| Compound | Symmetry | Case | Functional | Remark | Result |
|---|---|---|---|---|---|
| Ag3InSnBi | R3 | [0001], [1-100] shear strain component = +4.5% | PBEsol | doubtful: the cells may differ in a second way, such as a distortion that only some of them made, so their differences needn't come from the stated change | energy relative to the unstrained cell -0.015 meV/atom; shear stress 0.169 GPa |
| Sr2Zn3Al5 | P-4m2 | -3% biaxial strain in the (110) plane | PBEsol | - | energy relative to the unstrained cell 14.45 meV/atom; mean in-plane stress, positive in tension -3.835 GPa |
| H3GaNF3 | Aem2 | +2.25% equibiaxial strain in (010) | r²SCAN | - | energy relative to the unstrained cell 1.671 meV/atom; mean in-plane stress, positive in tension 1.775 GPa |
| In3Ga4P4As3 | R3m | -1.5% biaxial strain in the (0001) plane | PBEsol | - | energy relative to the unstrained cell 5.189 meV/atom; mean in-plane stress, positive in tension -2.326 GPa |
| Bi2O3 | P31c | -3.6% biaxial strain in the (0001) plane, other dimensions held | r²SCAN | - | energy relative to the unstrained cell 20.53 meV/atom; mean in-plane stress, positive in tension -6.034 GPa |
| CoNi2Pd | P4/mmm | +2% equibiaxial strain in (001) | EAM (force field) | - | energy relative to the unstrained cell 3.344 meV/atom; mean in-plane stress, positive in tension 2.038 GPa |
| ScAg5 | C2/m | +2% biaxial strain in the (010) plane | PET-MAD-S 1.6 (machine-learned potential) | - | energy relative to the unstrained cell 2.189 meV/atom; mean in-plane stress, positive in tension 0.876 GPa |
| Cu4HfZrSe6 | Pm | ε_[010] = +0.8%, uniaxial | rev-vdW-DF2 | - | energy relative to the unstrained cell 0.438 meV/atom; uniaxial stress, positive in tension 0.826 GPa |
| chalcopyrite cadmium tin phosphide | I-42d | +1.5% equibiaxial strain in (001) | SevenNet-l3i5 (machine-learned potential) | - | energy relative to the unstrained cell 2.581 meV/atom; mean in-plane stress, positive in tension 1.035 GPa |
| BaPd2S4 | P21/m | +1.6% equibiaxial strain in (001) | PET-OMat-S (machine-learned potential) | - | energy relative to the unstrained cell 2.687 meV/atom; mean in-plane stress, positive in tension 1.154 GPa |
| Sc3SiS2 | Immm | ε_biax = +1% in the (001) plane, all other strains zero | PET-OMat-S (machine-learned potential) | - | energy relative to the unstrained cell 2.513 meV/atom; mean in-plane stress, positive in tension 2.080 GPa |
| TiCo5 | F-43m | +2.25% equibiaxial strain in (001) | MACE-MPA-0 (machine-learned potential) | - | energy relative to the unstrained cell 9.773 meV/atom; mean in-plane stress, positive in tension 5.605 GPa |
| Rb3Cs3Cd6AsP5 | P31m | ε_[1-100] = -0.75%, uniaxial | PBEsol | - | energy relative to the unstrained cell 0.408 meV/atom; uniaxial stress, positive in tension -0.557 GPa |
| MgSiO3 post-perovskite | Cmcm | -1.2% uniaxial strain along [100] | PBEsol | - | energy relative to the unstrained cell 2.326 meV/atom; uniaxial stress, positive in tension -7.211 GPa |
| Sn2PtS6 | C2/m | -1% equibiaxial strain in (001) | rev-vdW-DF2 | - | energy relative to the unstrained cell 1.342 meV/atom; mean in-plane stress, positive in tension -0.881 GPa |
| Ta5Mn3 | P4/mmm | uniaxial strain ∥ [001]: +2.25%, transverse dimensions constant | r²SCAN | doubtful | energy relative to the unstrained cell 9.182 meV/atom |
| W2Co3PtNi2 | Pmm2 | ε_[001] = -1.5%, uniaxial | PET-OMat-S (machine-learned potential) | - | energy relative to the unstrained cell 2.173 meV/atom; uniaxial stress, positive in tension -3.871 GPa |
| Ca2MoSeO8 | I-4 | [110], [001] shear strain component = +3.6% | PET-MAD-S 1.6 (machine-learned potential) | - | energy relative to the unstrained cell 2.000 meV/atom; shear stress 1.384 GPa |
| Pd2AuMg | P42/mmc | +1% uniaxial strain along [110] | PET-MAD-S 1.6 (machine-learned potential) | - | energy relative to the unstrained cell 0.480 meV/atom; uniaxial stress, positive in tension 0.957 GPa |
| TaW5Mo4 | P4/mmm | ε_biax = +3% in the (001) plane, all other strains zero | PET-OMAD-S (machine-learned potential) | - | energy relative to the unstrained cell 50.85 meV/atom; mean in-plane stress, positive in tension 16.28 GPa |
| TeP2O6F2 | P-3 | +1% equibiaxial strain in (0001) | SevenNet-l3i5+D3(BJ) (machine-learned potential) | - | energy relative to the unstrained cell 0.423 meV/atom; mean in-plane stress, positive in tension 0.460 GPa |
| 2H-tin disulfide | - | [1-100], [11-20] shear strain component = +3.6% | PET-MAD-S 1.6+D3(BJ) (machine-learned potential) | - | energy relative to the unstrained cell 3.860 meV/atom; shear stress 1.535 GPa |
| TlSe-type InGaSe2 | - | ε_[110] = +0.8%, uniaxial | PET-OMAD-S (machine-learned potential) | - | energy relative to the unstrained cell 0.159 meV/atom; uniaxial stress, positive in tension 0.261 GPa |
| RuCuAl | Imma | uniaxial strain ∥ [001]: +1%, transverse dimensions constant | PET-OMat-S (machine-learned potential) | - | energy relative to the unstrained cell 1.090 meV/atom; uniaxial stress, positive in tension 2.606 GPa |